Simulation summary

Sn5Cu3Ba2 (321) (Ibam)
functional: DFT-r2SCAN
work function: 3.6 eV

ZnCu2SiTe2Se2 (C2)
functional: DFT-HSE06
computed band gap: 1.5 eV

Y2O4 (P-3m1)
functional: DFT-HSE06
computed band gap: 4.8 eV

CaOHI (P63mc)
functional: HSE06+D3
volume: 19 Å³/atom

SnTi3N (Cmcm)
functional: phonons alone in r2SCAN, at 300 K
mean free path of electrons at 300 K in r2SCAN: 3.9 nm

NiTm2BaO5 (011) (Immm)
functional: r2SCAN+U
surface energy: 1.2 J/m2

Ga2Sr3P4 (C2/c)
functional: DFT-r2SCAN
computed band gap: 1.4 eV

Zr2Al3 (Fdd2)
functional: r2SCAN with the coupling to phonons
Sommerfeld coefficient γ in r2SCAN, with any correction for spin-orbit coupling: 7.61 mJ/(mol K²)